Computed values

We ran DFT-LDA on rutile-structured TiO2 with Ti-site co-substitution of 1 Al and 1 V per 8-f.u. supercell (lowest-energy ordering found, stress-free lattice, symmetry P1, ideal rutile axes chosen so that a ≤ b, single domain, mechanically clamped response at 0 K) (remark: the same calculation in r2SCAN+rVV10 missed its lab check; the cell is polar, so this may be a frozen ferroelectric's response; undoped rutile TiO2 comes out much too soft) and found that its directionally averaged static relative permittivity εr is 64.3, its εs along a is 59.7, its static permittivity in the b direction is 65.1 and its static k value in the c direction is 68.2.